In experiments on unstrained SnS (orthorhombic, Pnma), the band gap is 1.08 eV. At the r²SCAN0 level, beta-tin(II) sulfide (-2% equibiaxial strain in (010)) shows a computed band-gap energy of 1.0 eV. According to HISS, Sr$_2$Ni$_2$As$_2$N in C2/m (-1% uniaxial deformation along [001]) has a computed band-gap energy of 0.0 eV. At the HSE06+D3(BJ) level, C$_4$H$_{10}$F$_4$GeS$_2$ in P2$_1$/c shows a computed band-gap energy of 5.9 eV. According to DFT-HSE06, Tl$_3$AsTe$_3$ in R3m has a computed band-gap energy of 0.2 eV. According to DFT-HSE06, CuAgCdSiSe$_2$Te$_2$ in C2 (constrained to the CuAgZnSiSe$_2$Te$_2$ lattice) has a computed band-gap energy of 1.1 eV. According to TM, La3Cu in Imm2 has a computed band-gap energy of 0.0 eV. At the DFT-HSE06 level, Ta2MoSiC4 in P3m1 shows a computed band-gap energy of 0.0 eV. At the DFT-r2SCAN level, ZrTi$_4$Ir in C2/m (+1.5% equibiaxial strain in (001)) shows a computed band-gap energy of 0.0 eV.